DFT results

When triclinic Lu$_{5}$O$_{12}$SbTe [P1] is calculated with HSE06+D3, the mean interatomic distance between lutetium and its 3 nearest neighbouring atoms is 2.208 Å.